## brownmillerite-type Ca₂MnGaO₅ in No. 46
r²SCAN results
density: 4.31 g/cm³
energy above competing phases: -8 meV/atom
cohesive energy: 5.37 eV/atom
states at Fermi level: 0.07 per eV per atom

## Mg₂HfTiO₆ in No. 146
r2SCAN+U results
density: 5.68 g/cm³
energy above competing phases: 32 meV/atom

## Ba₃Cu₃Sc₄O₁₂ in No. 140
r2SCAN+U results
density: 5.44 g/cm³
energy above competing phases: -25 meV/atom

## BaTe₂O₆ in No. 63
r²SCAN results
density: 6.12 g/cm³
energy above competing phases: -21 meV/atom
cohesive energy: 4.30 eV/atom

## MgIn₂O₄ in No. 91
r²SCAN results
density: 6.03 g/cm³
energy above competing phases: 27 meV/atom
cohesive energy: 4.70 eV/atom

## NaSr2Co8Be3Si5 in P4/mmm
r²SCAN results
density: 4.92 g/cm³
cohesive energy: 4.51 eV/atom
states at Fermi level: 0.277 per eV per atom

## Fe₂Pt in No. 141
r²SCAN results
density: 12.69 g/cm³
energy above competing phases: 34 meV/atom
cohesive energy: 5.22 eV/atom
states at Fermi level: 0.64 per eV per atom

## HgV₂O₆ in No. 12
r2SCAN+U results
density: 5.84 g/cm³
energy above competing phases: -13 meV/atom

## ScZr2C2N in P-3m1
r²SCAN results
density: 5.79 g/cm³
cohesive energy: 7.15 eV/atom
states at Fermi level: 0.088 per eV per atom

## LaSc₇In₈F₄₈ in No. 148
r2SCAN0 results
density: 3.64 g/cm³
energy above competing phases: 19 meV/atom

## Zn₂Al₃Sb₃Te₂ in No. 44
r2SCAN+rVV10 results
density: 4.80 g/cm³
energy above competing phases: 8 meV/atom
cohesive energy: 3.15 eV/atom

## TlV₅S₁₀ in No. 8
r²SCAN results
density: 3.52 g/cm³
energy above competing phases: 21 meV/atom
cohesive energy: 4.45 eV/atom

## TmMg₂SbN₄ in No. 13
r2SCAN+rVV10 results
density: 7.21 g/cm³
energy above competing phases: 29 meV/atom

## Ti₄Zn₂O in No. 227
r²SCAN results
density: 5.84 g/cm³
energy above competing phases: 37 meV/atom
cohesive energy: 4.47 eV/atom
states at Fermi level: 0.52 per eV per atom

## CH₂BPS in No. 156
r2SCAN+rVV10 results
density: 2.03 g/cm³
cohesive energy: 4.34 eV/atom

## KNbSe₂ in No. 194
r2SCAN+rVV10 results
density: 5.33 g/cm³
energy above competing phases: 7 meV/atom
cohesive energy: 4.47 eV/atom

## BaLaSbS₂ in No. 129
r2SCAN+rVV10 results
density: 5.40 g/cm³
energy above competing phases: 82 meV/atom
cohesive energy: 5.09 eV/atom
states at Fermi level: 0.04 per eV per atom

## SrIrTlH₆ in No. 216
r²SCAN results
density: 6.82 g/cm³
cohesive energy: 3.19 eV/atom

## Ti₃Mo₄ in No. 166
r²SCAN results
density: 7.92 g/cm³
energy above competing phases: 28 meV/atom
cohesive energy: 5.33 eV/atom
states at Fermi level: 1.19 per eV per atom

## Ba₂Sc₂O₅ in No. 127
r²SCAN results
density: 5.23 g/cm³
energy above competing phases: 22 meV/atom
cohesive energy: 6.35 eV/atom

## RbGaC₉Te₂ in No. 69
r2SCAN+rVV10 results
density: 3.58 g/cm³
energy above competing phases: 57 meV/atom
cohesive energy: 6.22 eV/atom
states at Fermi level: 0.02 per eV per atom

## FrTh₂As₃ in No. 187
r2SCAN+rVV10 results
density: 7.56 g/cm³
energy above competing phases: 75 meV/atom

## ScZr₂SnN₂ in No. 194
r²SCAN results
density: 6.82 g/cm³
energy above competing phases: 79 meV/atom
cohesive energy: 6.23 eV/atom
states at Fermi level: 0.45 per eV per atom

## BiTcO₅ in No. 19
r²SCAN results
density: 5.18 g/cm³
energy above competing phases: -7 meV/atom
cohesive energy: 4.69 eV/atom

## LaHf2N3 in P63/mmc
r²SCAN results
density: 10.94 g/cm³
energy above competing phases: 92 meV/atom
cohesive energy: 6.92 eV/atom
states at Fermi level: 0.19 per eV per atom

## Mg₂PtO₄ in No. 74
r²SCAN results
density: 6.62 g/cm³
energy above competing phases: 11 meV/atom
cohesive energy: 4.91 eV/atom

## Si₂C₂H in No. 164
r2SCAN+rVV10 results
density: 2.64 g/cm³
energy above competing phases: 67 meV/atom
cohesive energy: 5.70 eV/atom

## Ti₂S₃ in No. 194
r2SCAN+rVV10 results
density: 3.57 g/cm³
energy above competing phases: 100 meV/atom
cohesive energy: 5.38 eV/atom
states at Fermi level: 0.39 per eV per atom
experiment: Ti2S3 (phase not stated): density 3.52 g/cm³

## Zn23Be2S24 in P1
r²SCAN results
density: 4.07 g/cm³
energy above competing phases: 38 meV/atom
cohesive energy: 3.24 eV/atom

## CeAl₃₁N₃₂ in No. 215
r²SCAN results
density: 3.46 g/cm³
energy above competing phases: 76 meV/atom
cohesive energy: 5.75 eV/atom

## HfTa₂N₅ in No. 63
r²SCAN results
density: 9.53 g/cm³
energy above competing phases: 176 meV/atom
cohesive energy: 7.00 eV/atom
states at Fermi level: 0.40 per eV per atom

## PbYO₂ in No. 166
r²SCAN results
density: 7.45 g/cm³
energy above competing phases: 120 meV/atom
cohesive energy: 5.77 eV/atom
states at Fermi level: 0.12 per eV per atom